First-principles data

Within DFT (r2SCAN), substitutional Ga on the Si site next to substitutional S on the C site in 4H-SiC (4H polytype, charge state +1, Si site: 4 C neighbours at 1.89–1.90 Å, C site: 4 Si neighbours at 1.89 Å) is found to have a Bader charge of C (mean over 3 atoms 2.4 Å from the defect's centre) of -2.52 e, a Bader charge of Si (mean over 2 atoms 2.7 Å from the defect's centre) of 2.76 e, a Bader charge of Si (one atom 2.8 Å from the defect's centre) of 2.77 e, a Bader charge of C (mean over 4 atoms 3.3 Å from the defect's centre) of -2.76 e, a Bader charge of Si (mean over 2 atoms 3.6 Å from the defect's centre) of 2.79 e and a Bader charge of Si (mean over 2 atoms 3.8 Å from the defect's centre) of 2.77 e. atomic Br adsorbed on Al-terminated Al3Ta(110) precovered with 6.5 Al per nm² (simulation cell of 1.4 nm² in the surface plane) was studied in rev-vdW-DF2, where its net Bader charge on the adsorbate equals -0.79 e, its work function change on adsorption equals 0.08 eV and its highest harmonic wavenumber of the adsorbate equals 125 cm-1. Within DFT (r2SCAN), interstitial O diffusion in Ta2C (P-3m1, no. 164) (remark: not checked against measurements) is found to have a migration barrier for diffusion in three dimensions (without zero-point energy) of 4.75 eV and a migration barrier for diffusion in three dimensions (with zero-point energy) of 4.69 eV. Within harmonic transition-state theory on rev-vdW-DF2, the elementary step Si3H8(ads) + Cl(ads) → SiH3SiH2SiH2(ads) + HCl(ads) on Si-terminated Mo3Si(110) at a precoverage of 8.9 Cl nm⁻² (simulation cell of 1.35 nm² in the surface plane) (remark: this method missed its lab check on clean surfaces' barriers; the surface itself rearranges; the layer rearranges into a higher form than its reference, and a lower one may exist; an adsorbed state may be short-lived; the barrier may be too high, as the path starts above the reactants' lowest state) is found to have a log10 of the backward rate constant in s⁻¹ (300 °C, per site at unit coverages) of -17.2. C on Al's site in Al4Sb3As (P-43m) (an ordered alloy) was studied in G0W0@r2SCAN + r2SCAN+rVV10 relaxation energies (remark: spin-orbit coupling matters here, and is left out; not converged with the cell's size; not checked against measurements), where its transition level above valence band (+1/0) equals 0.92 eV and its transition level above valence band (0/-1) equals 1.20 eV. Within hybrid DFT (HSE06), substitutional Ir on the Si site in β-Si3N4 (P63/m, no. 176) (charge 0, spin 1/2, about Cs symmetry, nucleus: Si with 4 N at 1.69 to 1.74 Å, 3.13 Å from the atom with the most spin, mean of 2 alike) is found to have a net spin on the atom (in its Voronoi cell) of 0.012 electrons, a net s spin on the atom (in its PAW sphere) of 0.003 electrons, a net p spin on the atom (in its PAW sphere) of 0.004 electrons and a net d spin on the atom (in its PAW sphere) of 0.004 electrons. O3 on clean diamond(100) with an (2×1) reconstruction of unbuckled dimers (associative (non-dissociative) adsorption at 0.99 nm⁻²) was studied in HSE06-D3//r2SCAN+rVV10 (remark: the same calculation in r2SCAN+rVV10 missed its lab check), where its adsorption energy (negative if bound) equals -5.18 eV. An N atom (in C4H12N2Sn; bonded to 2 C and Sn; one of 2 alike) of the adsorbed product of the step O-H* + O-Sn(NMe2)3* → (O)2Sn(NMe2)2* + HNMe2 (earlier: Sn(NMe2)4 binds at O-H and loses NMe2 as HNMe2) on hydroxyl-covered β-Ga2O3(010) slab with 5.8 terminal and 5.8 bridging OH per nm² of surface (coverage 0.73 × 10¹⁴ cm⁻²) was studied in PBEsol ΔSCF on r2SCAN+rVV10 geometries (remark: not checked against measurements; the product may have lower forms), where its core-level N 1s binding-energy shift (relative to N bonded to 2 C and Sn in gaseous Sn(NMe2)4) equals -1.05 eV. Within r2SCAN+rVV10 on rev-vdW-DF2 geometries, an ordered monolayer of the silanetriol C6H3F5O3Si (O-H* + R-Si(OH)3 → O-Si(OH)2R* + H2O, R = pentafluorophenyl) on α-quartz SiO2(0001) with 9.7 geminal silanols per nm² (remark: this kind of calculation missed its lab check; the silanes aren't cross-linked; at one density or more, includes a rearrangement of the surface) is found to have a packing density with the lowest energy per molecule (out of 2.44 and 3.25) of 2.44 molecules/nm². I(ads) on NiSi2(111) (Si termination, CH2CHCH2 precoverage 5.2 nm⁻²) (simulation cell of 1.15 nm² in the surface plane) was studied in rev-vdW-DF2 (remark: this method missed its lab check on clean surfaces; the surface itself rearranges; the layer has a lower arrangement that the search missed; the search may have missed a lower arrangement of the layer), where its adsorption energy (negative if bound) equals -2.16 eV and its change in adsorption energy from the clean surface (positive if weaker) equals 0.36 eV. Within DFT-PBEsol, the band of the symmetric N-C stretch of CH3 bonded to N (one mode per cell) at the reacting site after the step SiMe3(NMe2) → SiMe3* + NMe2* on adsorbate-free Mo(110) (lateral cell size 1.1 nm²) (remark: the product may have lower forms) is found to have a mean length of the stretching bonds of 1.462 Å. A surface Hf atom (bonded to 3 O and 3 F, and to Cl of the adsorbate; 2.7 Å below the adsorbate-free surface's top heavy atom) beside intact adsorbed AlCl3 on F/a-HfO2 at 6.7 F atoms nm⁻² (coverage 0.84 × 10¹⁴ cm⁻²) was studied in HSE06 ΔSCF on r2SCAN+rVV10 geometries (remark: its lab check passed, but had no case like this; one small patch, and a learned potential made the glass; the surface is metastable, as it has a lower form; its calibration, in a metal, may not carry over; less sure for a transition metal in a compound), where its core-level Hf 4f7/2 binding energy (from the vacuum level of the adsorbate-free surface, calibrated to one measured line) equals 22.71 eV. The recoil ejection of GaCl from the surface of GaN(0001) with three Cl for every four top Ga atoms (outward-normal kick to the whole GaCl group incl. shared ligands, 3 Ga-N, 1 Ga-Cl and 1 Cl-Ga bonds to the surface, Ga 2.12 Å below the highest atom, 1.05 nm² cell, 0 K) was studied in HSE06 on r2SCAN geometries (remark: not checked against measurements), where its frozen-atom removal energy (to take neutral GaCl far away with every atom frozen) equals 7.65 eV. An O atom (of a hydroxyl; neighbours In at 2.12 Å (which has 4 O), In at 2.32 Å (5 O), In at 2.60 Å (6 O); H at 0.973 Å; 0.97 Å from the defect) at interstitial H (charge +1; as a hydroxyl; nearest metals In at 2.5 Å, In at 2.7 Å, In at 2.8 Å, Zn at 2.9 Å and Zn at 3.1 Å) in amorphous In-Ga-Zn oxide (In:Ga:Zn = 2:1:3) (1 eV broadening, energy scale calibrated to ZnO's measured peak) was studied in r2SCAN with a full core hole (remark: not checked against measurements; a learned potential made the glass), where its peak cross-section of the O K-edge absorption (1st of 2 peaks) equals 1.11 Mb and its peak cross-section of the O K-edge absorption (2nd of 2 peaks) equals 1.10 Mb. a single Zr adatom on bare ZrN(100) was studied in RPBE (remark: the same calculation in r2SCAN+rVV10 missed its lab check on metal adatoms; the program warned about an electronic state), where its adsorption energy from the free atom (negative if bound) equals -3.423 eV. Within r2SCAN with half a core hole, an O atom (neighbours Ga at 1.84 Å (which has 4 O), In at 2.05 Å (5 O), Zn at 2.06 Å (5 O)) in amorphous indium gallium zinc oxide with an atomic ratio of In:Ga:Zn = 1:4:1 (quenched configuration 6, free of defects, after an energy-lowering rearrangement, broadening width 1 eV, measured ZnO peak used as the energy calibration standard) (remark: not checked against measurements; a learned potential made the glass) is found to have a peak cross-section of the O K-edge absorption (1st of 4 peaks) of 1.02 Mb, a peak cross-section of the O K-edge absorption (2nd of 4 peaks) of 0.76 Mb, a peak cross-section of the O K-edge absorption (3rd of 4 peaks) of 0.56 Mb and a peak cross-section of the O K-edge absorption (4th of 4 peaks) of 0.64 Mb. Within PBEsol (partly with r2SCAN force constants) + T-matrix and Boltzmann transport, substitutional C on the O site in sapphire (Al2O3) (neutral defect with 2 unpaired electrons, concentration 1 × 10²⁰ cm⁻³, directionally averaged) (remark: the same calculation in r2SCAN missed its lab check; leaves out scattering by the defect's spin or reorientation) is found to have a lattice thermal conductivity at 300 K (free paths limited by boundaries to 20 nm) of 11.9 W/(m K), a lattice thermal conductivity at 300 K (free paths limited by boundaries to 100 nm) of 19.7 W/(m K) and a lattice thermal conductivity at 300 K (free paths limited by boundaries to 1000 nm) of 29.0 W/(m K). An ordered monolayer of the carboxylic acid C12H22O2 (R-COOH → RCOO* + ½ H2, R = undec-10-enyl) on bare Ru(0001) was studied in rev-vdW-DF2 (remark: not checked against measurements; a small difference, which magnifies errors), where its reaction energy per added molecule (on going from 3.97 to 4.54 per nm², negative if favourable) equals -2.5 eV and its reaction energy per added molecule (on going from 4.54 to 5.29 per nm², negative if favourable) equals -1.6 eV. A surface Ti atom (bonded to 5 O, and to S of the adsorbate; 1.0 Å below the adsorbate-free surface's top heavy atom) beside the adsorbed product of the step H2S → SH* + H* (H2S dissociates at a bond to H) on clean rutile TiO2(110) (coverage 0.87 × 10¹⁴ cm⁻²) was studied in r2SCAN+rVV10 (remark: the product may have lower forms), where its shortest bond length Ti-O equals 1.94 Å, its longest bond length Ti-O equals 2.20 Å and its bond length Ti-S (to the adsorbate) equals 2.36 Å. The recoil ejection of F from the surface of initially bare Al(100), then modified (added F: 12.6 per nm²) (kick along the outward normal to the F atom, which has 2 F-Al bonds to the surface and is outermost, 1.27 nm² cell at 0 K) was studied in DFT (r2SCAN) (remark: this method missed its lab check on differences between elements' cohesive energies), where its frozen-atom removal energy (to take neutral F far away with every atom frozen) equals 7.95 eV. Substitutional Ge on the Zr site next to substitutional Ta on the Zr site in baddeleyite (ZrO2) (charge +1, atom: Ta with 7 O at 1.94 to 2.28 Å, part of the defect) was studied in r2SCAN ΔSCF (remark: such values missed their lab check, which had only other elements; the frozen core may make Ta's shifts 10 to 20% too large), where its core-level Ta 4f binding-energy shift (relative to Ta on Zr's site at charge +1) equals -0.22 eV, its initial-state part of the Ta 4f shift (relative to Ta on Zr's site at charge +1) equals -0.22 eV and its final-state (screening) part of the Ta 4f shift (relative to Ta on Zr's site at charge +1) equals 0.00 eV. Within DFT-PBEsol, a single Hf adatom on Ag(111) (remark: the same calculation in r2SCAN+rVV10 missed its lab check on metal adatoms; functionals disagree on its spin) is found to have an adsorption energy from the free atom (negative if bound) of -3.616 eV. AlN(10-10), with one OH on each top Al and one H on each top N, after replacing 4.3 OH per nm² by Br (0.93 nm² cell) was studied in r2SCAN+rVV10 (remark: from a provisional projection; the starting surface has a lower form), where its mean Br-Al ICOHP (added Br bonded to 1 Al) equals -6.59 eV and its mean Br-Al bond order ICOBI (added Br bonded to 1 Al) equals 0.86. Within CCSD(T) with measured sublimation enthalpies and rev-vdW-DF2's formation energy of the solid, the reaction TiI4(g) + 4 SiH2Cl2(g) → TiSi2(s) + SiCl2(g) + SiI2(g) + 6 HCl(g) + 2 HI(g) is found to have a reaction enthalpy at 298 K of 8.18 eV. The Cu-O pair (Cu on Ni's site and O off-centre on a vacant Ni site) in NiAl (Pm-3m) (CsCl type structure, 108-site supercell, 4.39 Å apart, on lattice sites 4.96 Å apart, sharing 1 host neighbour, O beside 4 Al and 1 Ni) was studied in DFT (r2SCAN) (remark: not checked against measurements; may include binding to the vacancy beside O), where its binding energy (positive if they attract) equals 0.008 eV. Within DFT (r2SCAN), an extra O atom in amorphous Zr41Si11N48 (in one cell, at the most stable site, with nearby atoms Zr 2.13, Zr 2.16, Zr 2.18, Zr 2.24 Å away, without zero-point energy) (remark: not checked against measurements; a most stable site has a host atom moved to another place, and a lower one may have been missed; a learned potential made the glass) is found to have a solution energy at the most stable site (per atom, from triplet O2 gas) of -4.93 eV. Within PBEsol ΔSCF on r2SCAN+rVV10 geometries, a surface As atom (bonded to 2 Ga and In, and to Ga of the adsorbate; 0.4 Å below the adsorbate-free surface's top heavy atom) beside reacted GaMe3 (split into C2H6Ga (on As) and CH3 (on Ga)) on bare In0.5Ga0.5As(110) (coverage 0.69 per nm²) (remark: its lab check passed, but had no case like this; the alloy is an ordered stand-in; other products may be lower) is found to have a core-level As 3d5/2 binding-energy shift (relative to the substrate's own line) of 0.18 eV. Within DFT (r2SCAN), wurtzite ZnO with substitutional Na on 4.17% of cations, charge-compensated by O vacancies on 2.08% of the O sublattice (unstressed, one Zn46Na2O47 SQS, +P to −P along the lowest unconstrained path located, 48 f.u. switched) (remark: not checked against measurements) is found to have a switching barrier of 50.7 meV per formula unit. A freestanding (001) thin film (t = 1.11 nm) of NiSi (Pnma, no. 62) (16-atomic-layer slab, both surfaces Si-terminated, unrelaxed spacing of 0.59 Å to the subsurface Ni layer, ordered Cl adlayer (5.9 atoms/nm²) on the top surface, T = 300 K, transport along [100]) was studied in RPBE on rescaled r2SCAN geometries (remark: not checked against measurements), where its ballistic conductance per width (Fermi level shifted by -0.2 eV) equals 5.55 G₀/nm, its ballistic conductance per width (Fermi level shifted by -0.1 eV) equals 5.85 G₀/nm, its ballistic conductance per width (Fermi level shifted by +0.1 eV) equals 6.54 G₀/nm and its ballistic conductance per width (Fermi level shifted by +0.2 eV) equals 6.91 G₀/nm. Rh interstitial in a-As2Se3 (charge 0 e, most stable site in each amorphous cell, cell-averaged) was studied in DFT (r2SCAN) (remark: not checked against measurements; a learned potential made the glass; the guest binds to a flaw of the glass in some cells), where its solution energy (against bulk Rh) equals -0.36 eV and its solution energy (against a free Rh atom) equals -5.77 eV. A surface Zn atom (bonded to 3 O, and to Cl of the adsorbate; 0.1 Å below the adsorbate-free surface's top heavy atom) beside the adsorbed product of the step TiCl3* → TiCl2* + Cl* (earlier: TiCl4 dissociates at its bond to Cl) on clean wurtzite ZnO(10-10) (coverage 0.75 × 10¹⁴ cm⁻²) was studied in r2SCAN ΔSCF on r2SCAN+rVV10 geometries (remark: its lab check passed, but had no case like this; its calibration, in a metal, may not carry over; the product may have lower forms), where its core-level Zn 2p3/2 binding energy (from the vacuum level of the adsorbate-free surface, calibrated to one measured line) equals 1027.08 eV. Within ωB97M-V//ωB97X-D3(BJ), the gas-phase dissociative ionization e⁻ + Mn(CF3)(CO)4 → Mn(CO)4 + CF3⁺ + 2 e⁻ (remark: not checked against measurements; a ground state's spin is unsure) is found to have a thermochemical threshold energy at 0 K of 11.91 eV.